Computed values

Formula	Space group	Case	Theory	Result
Na4MoO5	F-43m	-	DFT-r2SCAN	theoretical density 2.26 g/cm3; formation energy with respect to competing phases 181 meV/atom; crystal binding energy relative to isolated atoms 4.29 eV per atom
Ca2Zr3O8	C2/m	-	DFT-r2SCAN	ΔHf -3.57 eV per atom
CdSnAs2 (cadmium tin diarsenide)	Pmc21, no. 26	-	DFT-PBE	net magnetization 0.00 μB/atom
eta-Hf3N2	-	-	r2SCAN+rVV10	mean atomic volume 13.8 Å3/atom
CuZn(OH)2F2	Fdd2	-	r2SCAN+rVV10	ΔHf -1.58 eV per atom
Ag2SrSiS4	I-42m	-	DFT-HSE06	computed minimum direct band gap 2.34 eV
Ho3Hg	P21/m, no. 11	-	DFT-r2SCAN	theoretical density 10.29 g/cm3; N(EF) 0.98 per eV per atom
cubic spinel cadmium dichromium tetraoxide	-	-	DFT-PBE	ΔHf -1.73 eV per atom
Mn6Pd6Ge5	P-62m, no. 189	-	DFT-r2SCAN	theoretical density 8.55 g/cm3; formation energy with respect to competing phases 23 meV/atom; crystal binding energy relative to isolated atoms 4.12 eV per atom; N(EF) 0.41 per eV per atom
Mn2FeGe2	Pmma, no. 51	-	DFT-r2SCAN	computed band gap 0.00 eV
CaFeSbI7	P-1, no. 2	-	r2SCAN+rVV10	site magnetic moment (max.) 3.56 μB; magnetization 0.12 T
Na4EuSi2Se6	C2, no. 5	-	DFT-PBE	net magnetization 0.54 μB/atom
BaYCuTe3	Cmcm	-	DFT-HSE06	computed minimum direct band gap 1.53 eV
Ba2Ag2NiO2Se2	I4/mmm, no. 139	-	a test of r2SCAN's magnetic order (no splitting calculated)	HSE06 mean altermagnetic band splitting 0.000 eV
stibivanite-2M (VSb2O5)	-	-	DFT-r2SCAN	ΔHf -1.87 eV per atom
Se4S5	C2	-	r2SCAN+rVV10	mean atomic volume 25.7 Å3/atom
Y3Ir4Ga4	Immm, no. 71	-	DFT-r2SCAN	theoretical density 10.72 g/cm3; crystal binding energy relative to isolated atoms 5.56 eV per atom; N(EF) 0.56 per eV per atom
K3TaMn2As4	Cm, no. 8	-	r2SCAN+rVV10	mean atomic volume 27.0 Å3/atom
NiAs-type manganese bismuthide	-	-	DFT-r2SCAN	energy lowering from the most stable collinear to a non-collinear spin structure 0.0 meV per magnetic atom; energy gain of noncollinear order at fixed geometry 0.0 meV per magnetic atom; E(lowest coplanar or collinear) − E(noncoplanar) 0.0 meV per magnetic atom; energy gain ΔE of the lowest spin order identified, collinear or noncollinear, vs. the candidate's own order 0.0 meV per magnetic atom; net magnetic moment per magnetic atom with unconstrained spin directions 3.95 μB; μ₀M (noncollinearity allowed) 0.95 T
BeMn2O4	Pnma, no. 62	-	r2SCAN+U	ΔHf -2.24 eV per atom
Na2YTe2Cl	P-3m1, no. 164	-	DFT-r2SCAN	net magnetization 0.00 μB/atom
Na3Li3B2N4	P-4, no. 81	no spin	DFT-r2SCAN	theoretical density 2.02 g/cm3; crystal binding energy relative to isolated atoms 4.05 eV per atom
Pb2(BO3)Br	P321, no. 150	-	DFT-PBE	net magnetization 0.00 μB/atom
Na6NiCl8	Fm-3m, no. 225	-	r2SCAN+U	G-modulus 15.4 GPa; modulus of elasticity 38 GPa